Computed values

Na2Sr3O4 (R-3m) was studied in r2SCAN+rVV10, where its magnetic moment per atom equals 0.00 μB/atom.
Within r²SCAN, LuZr₁₂C₈O₈ (R-3m) is found to have a magnetic moment per atom of 0.00 μB/atom.
Li₉Ti₂₀N₃₀ (C2) was studied in r²SCAN, where its magnetic moment per atom equals 0.00 μB/atom.
η′-Cu₆Sn₅ was studied in r²SCAN, where its magnetic moment per atom equals 0.00 μB/atom.
MnP-type ZrTe (Pnma) was studied in r2SCAN+rVV10, where its magnetic moment per atom equals 0.00 μB/atom.
Within r²SCAN, AuNb₂₉N₅₀ (Amm2) is found to have a magnetic moment per atom of 0.00 μB/atom.
CsTa7Mo6N18 (P-62m) was studied in r2SCAN+rVV10, where its magnetic moment per atom equals 0.00 μB/atom.
Within r2SCAN+rVV10, HoErB₈ (Cmmm) (remark: 4f moments left out) is found to have a magnetic moment per atom of 0.00 μB/atom.